Calculated properties

With r2SCAN meta-GGA, we obtain for Ru3Nb5O16 in P-421m (species: O2) an average energy required to remove all O2 of 6.82 eV per molecule and a theoretical gravimetric O2 release capacity of 25.0 %.